Simulation summary

Hf4GaGeC2 (P-6m2), (11-20) surface, 8.2 Å film | HISS | computed band gap: 0.0 eV
lead sesquioxide, (001)-oriented slab, about 9 Å thick, with Ge for the outermost Pb | HISS | electron affinity: 5.4 eV
ordered Mg₀.₅Zn₀.₅Se (No. 26) | MS0 | hole mass (harmonic mean over directions): 0.465 m_e
phi-AgIn₂, Ca atom occupying an In lattice site, 1 in 16 | DFT-HSE06 | density of states within about 0.4 eV of the Fermi level: 0.340 states/eV per atom
HfPtSi (No. 62), Ag atom occupying a Hf lattice site, 1 in 8 | DFT-HSE06 | substitution energy: 3.4 eV
HfTiN (No. 156), (11-20) slab, 12.4 Å film | DFT-PBEsol | density of states within about 0.2 eV of the Fermi level: 0.795 states/eV per atom
RuCu3Zn4 (P4/mmm), neutral Ru-on-Zn antisite, 32-atom cell | AM05 | density of states within about 0.4 eV of the Fermi level: 0.419 states/eV per atom
RuNiSi, (001)-oriented slab, about 10 Å thick (on the ordered crystal's own axes), with Co for the outermost Ni | DFT-HSE06 | magnetic moment: 0.4 μB/atom
Nb2CuAl3 (R-3m), neutral Al vacancy, 24-atom cell, from the pure elements | MS1 (remark: doubtful: it includes the strain energy of another functional's geometry) | formation energy: 3.0 eV
La₈Al₂Ge (No. 12), (100) slab, 8.8 Å film | r²SCAN+SOC | density of states within about 0.2 eV of the Fermi level: 1.089 states/eV per atom
copper zinc tin sulfide (No. 82), Ge atom occupying a Zn lattice site, 1 in 4 | DFT-HSE06 | computed widest gap near the Fermi level: 0.945 eV | computed gap between filled and empty levels: 0.945 eV
Fe₂Te (No. 164) | rVV10 (remark: doubtful: it relaxed to a cell whose proportions differ from the given one's by over 8%) | density of states within about 0.4 eV of the Fermi level: 0.937 states/eV per atom | spin polarisation near the Fermi level: -21.61 % | largest spin moment on one atom: 2.214 μB